First-principles data

Formula & Case & Functional & Remark & Result \\
\hline
amorphous InGaZnO4 & In atom (bonded to 5 O; 3.04 Å from the defect) at interstitial H (charge -1; as a hydroxyl; nearest metals Ga at 2.5 Å, Zn at 2.7 Å, In at 3.0 Å, In at 3.2 Å and Zn at 3.6 Å) & LAK on r2SCAN geometries & such values missed their lab check, which had only other elements; a learned potential made the glass; metals trap two of the electrons, and in HSE06 such forms are almost never as stable as charge +1; includes a lasting rearrangement of the glass & ¹¹⁵In NQCC (C_Q) -352 MHz \\
interstitial H near the interface of amorphous HfO2 on amorphous Al2O3 & 1.9 Å into the amorphous Al2O3 from interface 2, bonded to 1 O at charge +1, bonded to 2 Hf at charge -1, Fermi level at the VBM of amorphous HfO2, against H2 molecules & r2SCAN & one site in one model; its depth differs with its charge; not checked against measurements & formation energy of the -1 charge state 3.35 eV \\
Se vacancy with added N near the interface of amorphous HfO2 on monolayer WSe2 & 1.6 Å into the monolayer WSe2 from interface 1 & TASK & one site in one model; the same calculation in HSE06 missed its lab check & trap level E_t(0/-1) measured from E_V of the WSe2 monolayer 0.31 eV \\
F-terminated Si(100)-(2×1) (one F per dimer atom) & surface F atom (bonded to Al of the adsorbate; 0.7 Å below the adsorbate-free surface's top heavy atom) beside reacted AlCl3 (split into AlCl2F (with F from the slab, on F) and Cl (on Si)), coverage 0.85 per nm² & PBEsol ΔSCF on r2SCAN+rVV10 geometries & its lab check passed, but had no case like this; other products may be lower & E_B(F 1s) (adsorbate-free surface E_vac = 0, calibrated to one experimental line) 690.98 eV \\
amorphous Si3N4 with 4.3 NH2 and 4.3 NH per nm² & (cyclopentadienyl)tris(dimethylamido)hafnium adsorbed on a full inhibitor layer of 1,2,4-triazole (bound by triazole + NH2* → C2H2N3* + NH3; 3.4 per nm²), 1.16 nm² cell & rev-vdW-DF2//r2SCAN+rVV10 & not checked against measurements; one patch of a glass that a learned potential made; the slab has a lower form & molecular E_ads, negative for exothermic adsorption -0.74 eV \\
amorphous mixed oxide of indium, gallium and zinc in the atomic proportions 1:4:1 & O atom (neighbours Ga at 1.87 Å (which has 4 O), In at 2.11 Å (3 O), In at 2.17 Å (5 O); 3.24 Å from the defect) at an O vacancy (charge +1; the missing O was bonded to 1 In and 2 Ga; nearest metals In at 1.6 Å, Ga at 2.6 Å, Ga at 3.1 Å, Zn at 3.3 Å and Ga at 3.4 Å) & HSE06 on r2SCAN geometries & a learned potential made the glass; this form is never the stable one in HSE06 & local s spin magnetization inside the PAW sphere 0.007 electrons; α minus β p-electron population in the atom's PAW sphere 0.041 electrons \\
ring opening of adsorbed cyclo[CCHCHCHCH] to CHCHCHCHC* on Ru(10-15) & - & rev-vdW-DF2 & this method missed its lab check & transition-state energy relative to the adsorbed reactant 0.74 eV \\
single Ru_ad on clean Al2O3(0001) (α phase) & - & r2SCAN+rVV10 & functionals disagree on its spin & d_TS(ad–O), shortest, lowest-barrier hop 2.30 Å; h_TS of the easiest hop (zero at the clean surface's outermost atom) 1.87 Å; q_Bader at the saddle point of the easiest hop 0.00 e; abs(μ_spin) on the adatom (Hirshfeld, easiest-hop saddle) 3.61 Bohr magnetons \\
acac_ad + NH3_ad → Hacac_ad + NH2_ad on the (111) surface of Mo & Hacac: acetylacetone (enol), acac: acetylacetonate & harmonic transition-state theory on r2SCAN+rVV10//rev-vdW-DF2 & the same calculation in rev-vdW-DF2 missed its lab check on barriers & log10 of the forward reaction rate per site in s⁻¹ at unit coverages and 200 °C 1.2; log10 of the forward reaction rate per site in s⁻¹ at unit coverages and 300 °C 3.0; log10 of the forward reaction rate per site in s⁻¹ at unit coverages and 400 °C 4.3; log10 of the reverse rate constant in s⁻¹ at 300 °C, per site at unit coverages 6.9 \\
(2,4-dimethylpentadienyl)(ethylcyclopentadienyl)ruthenium adsorbed on amorphous SiO2 with 4.1 Si-CH3 per nm² & coverage 0.69 per nm², intact & r2SCAN+rVV10 & one small patch, and a learned potential made the glass & shortest nonbonded Ru···H distance between adsorbate Ru and surface H 3.12 Å; largest change in Ru-C bond length on adsorption 0.022 Å \\
amorphous mixed oxide of indium, gallium and zinc in the atomic proportions 1:1:2 & O atom (neighbours Zn at 2.00 Å (which has 5 O), Zn at 2.05 Å (4 O), In at 2.10 Å (5 O), In at 2.12 Å (5 O); H at 2.23 Å; 2.23 Å from the defect) at interstitial H (charge -1; as H on metal; nearest metals Ga at 1.6 Å, Zn at 1.9 Å, Zn at 2.3 Å, In at 3.0 Å and Zn at 3.2 Å) & r2SCAN ΔSCF & not checked against measurements; a learned potential made the glass; usually not the lowest form at this charge; includes a lasting rearrangement of the glass; without the cell's charged background, about 0.2 eV higher per unit of positive charge & O 1s chemical shift in binding energy, referenced to the average of all O sites in the defect-free film -0.10 eV \\
isolated neutral Mg–I diatomic system & lowest electronic state found, head-on collision, by centre-of-mass energy & scalar-relativistic Hartree-Fock & not checked against measurements & minimum interatomic separation R_min in a collision at 1000 eV 0.537 Å; minimum interatomic separation R_min in a collision at 3000 eV 0.3595 Å \\
the reaction SiHCl* → SiH* + Cl* on Si-terminated HfSi(210) (axes b < c < a) & - & optB88-vdW//rev-vdW-DF2 & the same calculation in rev-vdW-DF2 missed its lab check & transition-state energy relative to the adsorbed reactant 0.07 eV \\
Ca-Ti co-doped wurtzite AlN with 4.17% Ca and 4.17% Ti on the cation sites & stress-free, one quasi-random Al44Ca2Ti2N48 cell, single domain & PBEsol & not checked against measurements & elastic stiffness constant C11 346 GPa; elastic stiffness constant C12 137 GPa; elastic stiffness constant C13 113 GPa; elastic stiffness constant C33 307 GPa; elastic stiffness constant C44 102 GPa \\
the reaction Ti(CH3)Cl3(g) + 2 [AlI3]2(g) + 13/2 H2(g) → TiAl(s) + 3 AlCl(g) + CH4(g) + 12 HI(g) & - & ωB97M-V with measured sublimation enthalpies and rev-vdW-DF2's formation energy of the solid & this method missed its lab check & heat of reaction at 298 K (ΔH) 15.54 eV \\
hydroxylated wurtzite ZnO(0001), with 5.6 bridging OH per nm² & reaction OH* + aniline → NHPh* + H2O, 1.08 nm² cell & rev-vdW-DF2//r2SCAN+rVV10 & not checked against measurements; the polar slab has an unscreened field & energy of the adsorbed products relative to the separated reactants -0.99 eV; ΔE_r for non-interacting reactants going to non-interacting products -0.08 eV; product desorption energy 0.91 eV \\